Ba₄AsP (101) surface (space group P4/mmm), d_slab = 17.6 Å; MS-PBEl; density of states within about 0.2 eV of the Fermi level: 0.572 states/eV per atom
Sc6InS4 (space group P21/m), neutral Sc interstitial, 44-atom cell, from the pure elements; DFT (r2SCAN); defect formation energy: 3.69 eV